Computed values

Crystal & System & Method & Remark & Result \\
\hline
gas-phase reaction GaH2(NH2) → GaH + NH3 & - & ωB97M(2)//PBE0-D3(BJ) & not checked against measurements & activation enthalpy at 298 K (one step) 269.3 kJ/mol \\
the gas-phase reaction V(OtBu)4 → V(OH)(OtBu)3 + Me2C=CH2 & - & r2SCAN-D4//ωB97M-V & not checked against measurements & activation enthalpy at 298 K (one step) 188.9 kJ/mol \\
gas-phase reaction TiCl4 + H2 → TiHCl3 + HCl & - & ωB97M-V//PBE0-D3(BJ) & not checked against measurements & activation enthalpy at 298 K (one step, from separated reactants) 165.1 kJ/mol; Gibbs energy of activation at 298 K and 1 bar (one step, from separated reactants) 193 kJ/mol; Gibbs energy of activation at 500 K and 1 bar (one step, from separated reactants) 214 kJ/mol; Gibbs energy of activation at 700 K and 1 bar (one step, from separated reactants) 235 kJ/mol \\
gas-phase protolysis Pt(CH3)2(cod) + CH3OH → Pt(CH3O)(CH3)(cod) + CH4 & cod: 1,5-cyclooctadiene & r2SCAN-D4//ωB97X-D3(BJ) & the same calculation in ωB97M-V missed its lab check on activation energies & activation enthalpy at 298 K (from separated reactants, singlet path) 103.8 kJ/mol \\
gas-phase reaction Te(OMe)2 + NH3 → Te(NH2)(OMe) + MeOH & - & CCSD(T)//PBE0-D3(BJ) & not checked against measurements; the barrier from the reactants' complex may be much higher & activation enthalpy at 298 K (one step, from separated reactants) 73.9 kJ/mol \\
gas-phase addition Mo((CH3)3CN)2(N(CH3)2)2 + H2O → Mo((CH3)3CNH)((CH3)3CN)(N(CH3)2)2(OH) & - & ωB97M-V//ωB97X-D3(BJ) & not checked against measurements & activation enthalpy at 298 K (from separated reactants, singlet path) 43.4 kJ/mol \\
gas-phase oxygen transfer MoCp2 + N2O → MoOCp2 + N2 & - & ωB97M-V//ωB97X-D3(BJ) & this method missed its lab check on activation energies & activation enthalpy at 298 K (from separated reactants, triplet path) 4.3 kJ/mol \\
the gas-phase protolysis MoCl4 + HN(CH3)2 → Mo(N(CH3)2)Cl3 + HCl & - & PW6B95-D3(BJ)//ωB97X-D3(BJ) & the same calculation in ωB97M-V missed its lab check on activation energies & activation enthalpy at 298 K (from separated reactants, triplet path) 32.6 kJ/mol \\
gas-phase reaction Zr(CH3)2Cp2 → Zr(CH2)Cp2 + CH4 & - & rev-vdW-DF2//PBE0-D3(BJ) & the same calculation in ωB97M-V missed its lab check on main-group barriers; the saddle lies below the separated products & activation enthalpy at 298 K (one step) 136.8 kJ/mol \\
gas-phase reaction SiF3N(CH3)2 → CH3NCH2 + SiHF3 & - & r2SCAN+rVV10//PBE0-D3(BJ) & the same calculation in ωB97M-V missed its lab check on main-group barriers & activation enthalpy at 298 K (one step) 312.9 kJ/mol \\
gas-phase reaction WCl6 + H2O → WCl5(OH) + HCl & - & ωB97M(2)//PBE0-D3(BJ) & not checked against measurements; the barrier from the reactants' complex may be much higher & activation enthalpy at 298 K (one step, from separated reactants) 86.7 kJ/mol \\
the gas-phase ligand exchange CuCl + SiH2I2 → CuI + SiH2ClI & - & PBE0-D3(BJ)//ωB97X-D3(BJ) & not checked against measurements & activation enthalpy at 298 K (from separated reactants, singlet path) -49.3 kJ/mol \\
gas-phase reaction Sn(dmap)2 + H2O → Sn(OH)(dmap) + Hdmap & dmap: 1-dimethylamino-2-propoxo & ωB97M-V//PBE0-D3(BJ) & not checked against measurements; the saddle lies below the separated products; the barrier from the reactants' complex may be much higher & activation enthalpy at 298 K (one step, from separated reactants) 33.9 kJ/mol; Gibbs energy of activation at 298 K and 1 bar (one step, from separated reactants) 80 kJ/mol; Gibbs energy of activation at 500 K and 1 bar (one step, from separated reactants) 112 kJ/mol; Gibbs energy of activation at 700 K and 1 bar (one step, from separated reactants) 144 kJ/mol \\
gas-phase reaction RuCp(dmpd) + NH3 → RuCp(NH2) + Hdmpd & dmpd: 2,4-dimethylpentadienyl & r2SCAN-D4//PBE0-D3(BJ) & not checked against measurements; the saddle lies below the separated products; the barrier from the reactants' complex may be much higher & activation enthalpy at 298 K (one step, from separated reactants) 68.4 kJ/mol \\
gas-phase reaction Ru(chd)(CO)2 + SiF(OH)(OSiH3)2 → RuH(OSiF(OSiH3)2)(chd)(CO)2 & second reactant: a molecular model of a silanol beside a fluoride; surface modeled: silica; chd: 1,3-cyclohexadiene & ωB97M-V//ωB97X-D3(BJ) & not checked against measurements; part of the path wasn't followed, so the barrier may be higher & activation enthalpy at 298 K (from separated reactants, singlet path) 55.2 kJ/mol \\
gas-phase reaction ZnHBr → Zn + HBr & - & ωB97M-V//PBE0-D3(BJ) & not checked against measurements; the program warned about an electronic state & activation enthalpy at 298 K (one step) 283.4 kJ/mol; Gibbs energy of activation at 298 K and 1 bar (one step) 278 kJ/mol; Gibbs energy of activation at 500 K and 1 bar (one step) 274 kJ/mol; Gibbs energy of activation at 700 K and 1 bar (one step) 271 kJ/mol \\